First-principles data

HgTe in I-4m2, (100) surface, 8.8 Å film
functional: r²SCAN+rVV10
density of states within about 0.2 eV of the Fermi energy: 0.353 states/eV per atom

Si6CGe5 in Pmm2, B_Si center (site 2 of 4), on 1 of 12 sublattice sites
functional: GGA-PBE
a-axis length: 3.895 Å
unit-cell edge length b: 11.43 Å
c-axis length: 5.252 Å
average bond length at the dopant site (4 nearest neighbors): 1.989 Å
relative change in volume per atom: -1.225 %

Si2CGe(11-20) slab in P3m1, 6.9 Å thick film
functional: GGA-PBE
ionization potential: 4.40 eV

insoluble anhydrite (CaSO4), In_Ca center, on 1 of 8 sublattice sites
functional: r²SCAN
ΔE_sub: 6.35 eV

RuNiAl3 in I4mm
functional: r²SCAN
volume: 13.0 A^3/atom

TaMoS2Se2 in P-6m2, Nb_Ta center, on 1 of 4 sublattice sites
functional: PBE+D3(BJ)
a-axis length: 3.290 Å
c-axis length: 12.28 Å
average bond length at the dopant site (6 nearest neighbors): 2.467 Å
relative change in volume per atom: -0.129 %

Cd5ZnSe3Te3 in Cm
functional: SevenNet-l3i5 (machine-learned potential)
ΔE_f: -0.53 eV atom⁻¹

Pb2SnS2Se in P3m1
functional: GGA-PBE
Hill shear modulus: 16.15 GPa
Hill-averaged Young's modulus: 42.80 GPa
C11: 78.24 GPa
C12: 28.10 GPa
C13: 27.90 GPa
C33: 51.30 GPa

AlInN2 in R3m, (11-20) surface, 4.9 Å film
functional: GGA-PBEsol
surface energy γ: 1.71 J/m2

BN, sheet
functional: GGA-PBE
a-axis length: 2.512 Å
average nearest-neighbor distance: 1.451 Å
thickness t measured between outermost atomic centres: 0.000 Å
mean interatomic distance between boron and its 3 nearest neighbouring atoms: 1.451 Å

ordered In0.5Ga0.5Se in R3m, Pb_Ga center, with 25% lead and +2% equibiaxial strain parallel to (0001) in the ordered crystal's frame
functional: PBE+D3(BJ)
calculated HOMO-LUMO energy gap ΔE_HL: 0.000 eV

AlNbAs2Br2 in Pm, sheet, 2 layers
functional: PBE+D3(BJ)
remark: doubtful
ionization potential: 5.33 eV